Computed values

* gallium antimonide/In0.75Ga0.25As0.25Sb0.75 heterojunction (substrate: GaSb(001)): HSE06 + SOC electron barrier from the first layer into the second -0.431 eV, hole barrier from the first layer into the second -0.0483 eV, calculated first layer's gap 0.589 eV, calculated second layer's gap 0.109 eV
* Zn0.375Cd0.625Se/Zn0.1875Cd0.8125Se on InP(001): HSE06 + SOC electron barrier from the first layer into the second -0.139 eV, hole barrier from the first layer into the second -0.0213 eV, calculated first layer's gap 1.62 eV, calculated second layer's gap 1.46 eV
* β-Ga2O3/β-AlInxGa1−xO3 (x = 0.25) heterojunction (substrate: β-AlIn0.25Ga0.75O3(010)): a dielectric-dependent hybrid + SOC electron barrier from the first layer into the second 0.622 eV, calculated first layer's gap 5.11 eV, calculated second layer's gap 5.80 eV
* cadmium sulfide/Hg0.3125Mg0.6875S0.5Se0.5 heterojunction (substrate: InP(110)): HSE06 + SOC electron barrier from the first layer into the second 0.171 eV, hole barrier from the first layer into the second -0.0738 eV, calculated first layer's gap 2.09 eV, calculated second layer's gap 2.18 eV
* BaxPb1−xSnO3 (x = 0.5)/SrxPb1−xHfO3 (x = 0.5) heterojunction (substrate: KTa0.75Nb0.25O3(001)): a dielectric-dependent hybrid + SOC (remark: this method failed a lab check: barrier for electrons) electron barrier from the first layer into the second 1.25 eV
* InxGa1−xAs (x = 0.375)/In0.625Al0.1875Ga0.1875As heterojunction (substrate: In0.375Al0.625As(001)): HSE06 + SOC electron barrier from the first layer into the second 0.102 eV, hole barrier from the first layer into the second 0.0473 eV, calculated first layer's gap 0.726 eV, calculated second layer's gap 0.876 eV
* In0.125Al0.5625Ga0.3125N/gallium nitride heterojunction (substrate: In0.1875Ga0.8125N(0001)): HSE06 + SOC electron barrier from the first layer into the second -0.309 eV, calculated first layer's gap 3.51 eV, calculated second layer's gap 2.93 eV
* β-Al1.25Ga0.75O3/β-Ga2O3 on β-Al0.5Ga1.5O3(010): a dielectric-dependent hybrid + SOC electron barrier from the first layer into the second -1.33 eV, calculated first layer's gap 6.53 eV, calculated second layer's gap 5.16 eV
* In0.4375Al0.5Ga0.0625As/Al0.25Ga0.75As0.375P0.625 on GaAs(001): HSE06 + SOC electron barrier from the first layer into the second 0.0501 eV, hole barrier from the first layer into the second 0.182 eV, calculated first layer's gap 1.54 eV, calculated second layer's gap 1.78 eV
* InxAl1−xP (x = 0.6875)/GaAs1−xSbx (x = 0.1875) heterojunction (substrate: GaAs(001)): HSE06 + SOC electron barrier from the first layer into the second -0.297 eV, hole barrier from the first layer into the second -0.850 eV, calculated first layer's gap 2.14 eV, calculated second layer's gap 0.989 eV
* magnesium sulfide/MgS1−xTex (x = 0.25) heterojunction (substrate: MgS0.875Te0.125(001)): HSE06 + SOC electron barrier from the first layer into the second -0.0251 eV, hole barrier from the first layer into the second -1.33 eV, calculated first layer's gap 4.42 eV, calculated second layer's gap 3.06 eV
* gallium antimonide/In0.625Al0.375As0.625Sb0.375 heterojunction (substrate: GaSb(001)): HSE06 + SOC electron barrier from the first layer into the second -0.301 eV, hole barrier from the first layer into the second 0.487 eV, calculated first layer's gap 0.589 eV, calculated second layer's gap 0.775 eV